Relaxed structures from a DFT study of C2H6 adsorbed on amorphous Al2O3 with 7.2 F per nm²

They can include metastable forms and reference structures, such as a clean host or a free molecule. Learned potentials proposed many of the starting structures, and made any amorphous part.

A slab (Al36C2F8H12O53), relaxed in r2SCAN+rVV10 with the first 52 atoms held:
111
Lattice="10.3634 0 0 -0.0736 10.699 0 0 0 32" pbc="T T F"
H 0.559 4.656 5
H 9.607 0.713 5.199
H 5.632 10.403 5.731
O 0.467 5.129 5.829
O 9.748 10.666 5.761
H 9.216 6.821 6.071
O 5.081 10.394 6.52
H 5.85 3.325 6.611
H 1.074 0.032 6.696
O 8.667 6.339 6.703
O 9.895 2.857 6.856
O 7.309 9.059 6.923
O 7.394 1.112 7.008
O 5.21 2.731 7.013
O 2.407 3.369 7.13
Al 9.449 4.684 7.081
Al 1.776 5.05 7.104
O 2.843 6.349 7.106
Al 8.641 10.293 7.097
O 1.708 0.529 7.281
Al 1.059 2.227 7.485
Al 5.694 1.061 7.626
O 7.882 4.029 7.639
O 9.609 8.793 7.656
Al 8.473 2.212 7.85
Al 5.698 9.097 7.78
Al 8.071 7.673 7.858
O 3.776 9.044 8.201
Al 3.864 3.176 8.336
O 0.419 4.942 8.326
O 9.387 0.712 8.424
Al 3.141 7.388 8.432
O 4.031 1.361 8.509
O 6.329 7.542 8.528
Al 2.936 10.63 8.5
O 5.972 10.427 8.972
Al 6.879 4.149 9.114
O 0.801 2.328 9.245
O 5.134 4.168 9.174
Al 10.305 8.272 9.16
O 1.593 7.613 9.329
O 9.011 7.104 9.36
O 7.605 2.534 9.503
O 2.728 4.054 9.619
Al 0.226 0.58 9.739
O 4.096 6.629 9.674
Al 0.954 4.024 9.782
O 1.936 10.629 9.955
O 7.274 5.504 10.122
Al 5.875 6.843 10.183
O 9.971 9.604 10.252
Al 4.009 4.947 10.604
Al 8.88 5.944 10.699
Al 5.892 10.09 10.683
O 10.068 4.609 10.885
Al 8.132 1.836 11.041
Al 1.983 7.238 11.042
O 9.812 1.267 11.226
O 6.342 8.375 11.213
O 7.017 0.556 11.47
O 2.478 5.627 11.528
O 5.213 5.713 11.646
O 0.3 7.429 11.655
Al 2.602 10.425 11.688
O 4.46 10.546 11.661
Al 10.07 9.137 11.904
O 2.763 8.525 11.981
O 8.052 3.241 12.102
O 2.305 1.422 12.333
O 5.226 2.488 12.3
O 8.611 5.896 12.521
O 0.897 10.178 12.588
Al 9.565 4.265 12.699
Al 0.454 1.2 12.751
Al 5.749 0.687 12.944
F 0.446 3.008 12.904
O 8.836 8.5 12.945
Al 7.05 8.488 12.966
Al 3.623 2.328 13.05
Al 6.643 3.156 13.195
Al 2.26 5.222 13.268
Al 5.121 5.942 13.383
Al 9.97 6.963 13.36
O 0.548 5.431 13.474
O 3.239 3.887 13.57
Al 2.753 8.141 13.725
O 6.597 9.995 13.688
O 6.482 7.044 13.805
O 3.461 6.523 13.858
O 9.526 1.188 14.039
O 6.179 4.643 13.996
F 4.276 1.037 14.062
O 6.828 1.677 14.079
Al 7.682 5.641 14.197
F 1.051 7.873 14.16
O 8.715 4.086 14.377
F 3.413 9.321 14.642
Al 7.93 0.399 14.669
F 8.971 6.704 14.855
Al 9.413 2.636 15.146
F 8.296 9.872 15.707
F 0.517 2.984 15.822
F 8.299 1.785 16.135
H 6.949 5.027 16.221
H 7.391 6.715 16.701
H 9.405 5.187 16.98
C 7.285 5.683 17.041
C 8.563 5.149 17.673
H 6.444 5.665 17.736
H 8.438 4.116 18
H 8.836 5.743 18.546

A slab (Al36C2F8H12O53), relaxed in r2SCAN+rVV10 with the first 52 atoms held:
111
Lattice="10.3634 0 0 -0.0736 10.699 0 0 0 32" pbc="T T F"
H 0.559 4.656 5
H 9.607 0.713 5.199
H 5.632 10.403 5.731
O 0.467 5.129 5.829
O 9.748 10.666 5.761
H 9.216 6.821 6.071
O 5.081 10.394 6.52
H 5.85 3.325 6.611
H 1.074 0.032 6.696
O 8.667 6.339 6.703
O 9.895 2.857 6.856
O 7.309 9.059 6.923
O 7.394 1.112 7.008
O 5.21 2.731 7.013
O 2.407 3.369 7.13
Al 9.449 4.684 7.081
Al 1.776 5.05 7.104
O 2.843 6.349 7.106
Al 8.641 10.293 7.097
O 1.708 0.529 7.281
Al 1.059 2.227 7.485
Al 5.694 1.061 7.626
O 7.882 4.029 7.639
O 9.609 8.793 7.656
Al 8.473 2.212 7.85
Al 5.698 9.097 7.78
Al 8.071 7.673 7.858
O 3.776 9.044 8.201
Al 3.864 3.176 8.336
O 0.419 4.942 8.326
O 9.387 0.712 8.424
Al 3.141 7.388 8.432
O 4.031 1.361 8.509
O 6.329 7.542 8.528
Al 2.936 10.63 8.5
O 5.972 10.427 8.972
Al 6.879 4.149 9.114
O 0.801 2.328 9.245
O 5.134 4.168 9.174
Al 10.305 8.272 9.16
O 1.593 7.613 9.329
O 9.011 7.104 9.36
O 7.605 2.534 9.503
O 2.728 4.054 9.619
Al 0.226 0.58 9.739
O 4.096 6.629 9.674
Al 0.954 4.024 9.782
O 1.936 10.629 9.955
O 7.274 5.504 10.122
Al 5.875 6.843 10.183
O 9.971 9.604 10.252
Al 4.009 4.947 10.604
Al 8.883 5.943 10.691
Al 5.891 10.094 10.684
O 10.066 4.607 10.883
Al 8.129 1.838 11.044
Al 1.978 7.238 11.043
O 9.811 1.271 11.223
O 6.342 8.377 11.21
O 7.017 0.555 11.474
O 2.472 5.627 11.527
O 5.211 5.704 11.652
O 0.294 7.427 11.656
Al 2.603 10.423 11.689
O 4.46 10.548 11.664
Al 10.066 9.134 11.904
O 2.758 8.524 11.981
O 8.046 3.244 12.104
O 2.308 1.421 12.336
O 5.234 2.487 12.315
O 8.613 5.896 12.508
O 0.894 10.178 12.584
Al 0.456 1.202 12.746
Al 9.569 4.26 12.692
F 0.456 3.013 12.891
O 8.834 8.494 12.949
Al 5.749 0.686 12.953
Al 7.044 8.49 12.964
Al 3.626 2.328 13.056
Al 6.648 3.152 13.218
Al 2.252 5.223 13.268
Al 5.103 5.927 13.391
Al 9.965 6.967 13.373
O 0.539 5.432 13.476
O 3.251 3.898 13.558
Al 2.753 8.142 13.726
O 6.599 9.993 13.691
O 6.473 7.036 13.782
O 3.449 6.521 13.861
O 9.52 1.198 14.017
O 6.179 4.644 14.027
F 4.275 1.039 14.07
O 6.83 1.671 14.092
Al 7.681 5.64 14.121
F 1.045 7.878 14.154
O 8.703 4.084 14.367
F 3.459 9.316 14.613
Al 7.941 0.395 14.669
F 8.928 6.683 14.863
Al 9.416 2.636 15.135
H 1.032 10.442 15.451
F 8.336 9.857 15.68
F 0.527 3.004 15.782
F 8.322 1.768 16.131
C 1.123 10.459 16.54
H 2.142 0.247 16.785
H 1.875 8.431 16.772
H 0.108 8.568 16.829
H 0.386 0.381 16.924
C 1.043 9.052 17.115
H 1.088 9.069 18.205

A slab (Al36C2F8H12O53), relaxed in r2SCAN+rVV10 with the first 52 atoms held:
111
Lattice="10.3634 0 0 -0.0736 10.699 0 0 0 32" pbc="T T F"
H 0.559 4.656 5
H 9.607 0.713 5.199
H 5.632 10.403 5.731
O 0.467 5.129 5.829
O 9.748 10.666 5.761
H 9.216 6.821 6.071
O 5.081 10.394 6.52
H 5.85 3.325 6.611
H 1.074 0.032 6.696
O 8.667 6.339 6.703
O 9.895 2.857 6.856
O 7.309 9.059 6.923
O 7.394 1.112 7.008
O 5.21 2.731 7.013
O 2.407 3.369 7.13
Al 9.449 4.684 7.081
Al 1.776 5.05 7.104
O 2.843 6.349 7.106
Al 8.641 10.293 7.097
O 1.708 0.529 7.281
Al 1.059 2.227 7.485
Al 5.694 1.061 7.626
O 7.882 4.029 7.639
O 9.609 8.793 7.656
Al 8.473 2.212 7.85
Al 5.698 9.097 7.78
Al 8.071 7.673 7.858
O 3.776 9.044 8.201
Al 3.864 3.176 8.336
O 0.419 4.942 8.326
O 9.387 0.712 8.424
Al 3.141 7.388 8.432
O 4.031 1.361 8.509
O 6.329 7.542 8.528
Al 2.936 10.63 8.5
O 5.972 10.427 8.972
Al 6.879 4.149 9.114
O 0.801 2.328 9.245
O 5.134 4.168 9.174
Al 10.305 8.272 9.16
O 1.593 7.613 9.329
O 9.011 7.104 9.36
O 7.605 2.534 9.503
O 2.728 4.054 9.619
Al 0.226 0.58 9.739
O 4.096 6.629 9.674
Al 0.954 4.024 9.782
O 1.936 10.629 9.955
O 7.274 5.504 10.122
Al 5.875 6.843 10.183
O 9.971 9.604 10.252
Al 4.009 4.947 10.604
Al 8.883 5.942 10.69
Al 5.89 10.092 10.684
O 10.065 4.605 10.882
Al 8.129 1.837 11.043
Al 1.98 7.24 11.045
O 9.811 1.271 11.224
O 6.341 8.377 11.21
O 7.018 0.554 11.473
O 2.472 5.629 11.525
O 5.214 5.703 11.649
O 0.295 7.428 11.657
Al 2.601 10.424 11.689
O 4.459 10.548 11.662
Al 10.066 9.134 11.904
O 2.757 8.527 11.986
O 8.047 3.243 12.103
O 2.307 1.422 12.334
O 5.235 2.488 12.31
O 8.612 5.895 12.508
O 0.892 10.178 12.585
Al 0.455 1.2 12.747
Al 9.57 4.259 12.692
Al 5.75 0.687 12.949
F 0.454 3.01 12.898
O 8.832 8.493 12.947
Al 3.626 2.329 13.049
Al 7.043 8.491 12.964
Al 6.647 3.153 13.213
Al 2.255 5.229 13.269
Al 5.106 5.931 13.387
Al 9.964 6.966 13.373
O 3.251 3.899 13.548
O 0.538 5.431 13.469
Al 2.743 8.144 13.733
O 6.593 9.993 13.691
O 3.456 6.53 13.846
O 6.475 7.037 13.782
O 9.526 1.193 14.029
O 6.179 4.644 14.024
F 4.275 1.04 14.065
O 6.832 1.671 14.086
Al 7.681 5.64 14.121
F 1.037 7.875 14.163
O 8.705 4.084 14.368
F 3.396 9.328 14.648
Al 7.937 0.394 14.672
F 8.929 6.68 14.863
Al 9.409 2.634 15.139
F 8.331 9.854 15.678
F 0.512 2.994 15.81
H 1.511 5.492 16.004
F 8.309 1.766 16.129
H 3.936 4.7 16.107
H 2.571 6.787 16.611
C 2.185 5.785 16.815
C 3.308 4.775 16.998
H 2.907 3.779 17.189
H 1.568 5.855 17.712
H 3.951 5.047 17.837
